First-principles data

Cd3SSe2 in Cm, P substituting for S (site 1 of 2), 1 in 6 by DFT-PBEsol (remark: doubtful) => net spin moment of the cell 0.296 μB, largest spin moment on one atom 0.060 μB
MgZnO2 in C2/m, N substituting for O (next to 3 Mg and 3 Zn), 1 in 16 by DFT-PBEsol => net spin moment of the cell 1 μB, largest spin moment on one atom 0.279 μB
ZnSiO3 in C2/m, No. 12, neutral Zn_Si, 30-atom cell by DFT-PBE (remark: doubtful: the moment doesn't fit the electron count, so bands are partly filled on this k-mesh) => net spin moment of the cell 1.833 μB, largest spin moment on one atom 0.312 μB
W2S3Se in P3m1, No. 156, neutral W_Se, 24-atom cell by DFT-HSE06 => net spin moment of the cell 2 μB, largest spin moment on one atom 1.720 μB
Rb3AuO2 in R-3c, Cd substituting for Au, 1 in 4 by PBE+D3(BJ) (remark: doubtful: the moment doesn't fit the electron count, so bands are partly filled on this k-mesh) => net spin moment of the cell 0.556 μB, largest spin moment on one atom 0.143 μB
lithium titanium nickel oxide (Li3Ti2Ni2O8) in C2/m, No. 12, Cu_Ni (site 1 of 2), 1 in 4 by DFT (LDA) (remark: doubtful: the moment doesn't fit the electron count, so bands are partly filled on this k-mesh) => net spin moment of the cell 4.706 μB, largest spin moment on one atom 1.396 μB
Al2Ga2PAs3 in P1, No. 1, neutral v_As (site 3 of 3), 32-atom cell by DFT-PBE (remark: doubtful: the moment doesn't fit the electron count, so bands are partly filled on this k-mesh) => net spin moment of the cell 0.702 μB, largest spin moment on one atom 0.050 μB
magnesium zinc oxide (MgZn2O3) in Cm, No. 8, Cu_Zn (site 2 of 4), 1 in 12 by optB88-vdW => net spin moment of the cell 1 μB, largest spin moment on one atom 0.572 μB
In3P2As in C222, No. 21, neutral v_P (site 1 of 3), 24-atom cell by DFT-PBE (remark: doubtful: the moment doesn't fit the electron count, so bands are partly filled on this k-mesh) => net spin moment of the cell 0.540 μB, largest spin moment on one atom 0.040 μB
copper indium gallium sulfide (Cu2InGaS4) in I-4, No. 82, Mn_Cu (site 1 of 2), 1 in 8 by DFT-PBE (remark: doubtful: the moment doesn't fit the electron count, so bands are partly filled on this k-mesh) => net spin moment of the cell 4.232 μB, largest spin moment on one atom 3.771 μB
AlB7N8 in Cm, No. 8, neutral v_B (site 3 of 7), 48-atom cell by optB88-vdW (remark: doubtful: the moment doesn't fit the electron count, so bands are partly filled on this k-mesh) => net spin moment of the cell 2.507 μB, largest spin moment on one atom 0.596 μB
ZrHfGe2O8 in I-4, No. 82, Al_Ge (site 2 of 2), 1 in 4 by DFT-PBE => net spin moment of the cell 1 μB, largest spin moment on one atom 0.106 μB
potassium lithium tantalum oxide (KLiTa2O6) in Pmm2, No. 25, neutral v_O (site 3 of 4), 30-atom cell by DFT-PBE (remark: doubtful: the moment doesn't fit the electron count, so bands are partly filled on this k-mesh) => net spin moment of the cell 0.829 μB, largest spin moment on one atom 0.237 μB
C, N_C in a sheet, 1 in 32 by DFT-r2SCAN (remark: doubtful: the moment doesn't fit the electron count, so bands are partly filled on this k-mesh) => net spin moment of the cell 0.556 μB, largest spin moment on one atom 0.056 μB
ScZnAlO4 in R3m, Ag substituting for Zn, 1 in 4 by DFT-PBEsol => net spin moment of the cell 0.999 μB, largest spin moment on one atom 0.372 μB
SnGe2Si7 in Cm, No. 8, neutral v_Ge (next to 4 Si), 30-atom cell by DFT-PBE (remark: doubtful) => net spin moment of the cell 0.163 μB, largest spin moment on one atom 0.020 μB
barium calcium titanium oxide (BaCaTi2O6) in Amm2, No. 38, Cs_Ba, 1 in 4 by DFT-r2SCAN (remark: doubtful: the moment doesn't fit the electron count, so bands are partly filled on this k-mesh) => net spin moment of the cell 0.591 μB, largest spin moment on one atom 0.040 μB
In4Sb3As in P-43m, No. 215, neutral As_In, 32-atom cell by DFT-HSE06 (remark: doubtful) => net spin moment of the cell 0.000 μB
KNaSbNbO6 in F-43m, neutral Na vacancy, 40-atom cell by DFT-r2SCAN (remark: doubtful) => net spin moment of the cell 0.320 μB, largest spin moment on one atom 0.015 μB
zinc gallium aluminum oxide (ZnGaAlO4) in Imma, No. 74, Li_Zn, 1 in 4 by AM05 => net spin moment of the cell 0.994 μB, largest spin moment on one atom 0.136 μB
AlBN2 in Pmc21, No. 26, neutral v_N (next to 2 Al and 2 B), 64-atom cell by RPBE => net spin moment of the cell 0.999 μB, largest spin moment on one atom 0.117 μB
θ-Al2O3 in C2/m, Ce substituting for Al (4-fold site), 1 in 12 by DFT-PBE => net spin moment of the cell 1 μB, largest spin moment on one atom 0.926 μB
Ge5SiN8 in F-43m, No. 216, Ga_Ge (4-fold site), 1 in 10 by DFT-PBE => net spin moment of the cell 0.928 μB, largest spin moment on one atom 0.046 μB
Zn3S2Se in P21, No. 4, P_S (site 1 of 2), 1 in 8 by SCAN (remark: doubtful) => net spin moment of the cell 0.330 μB, largest spin moment on one atom 0.074 μB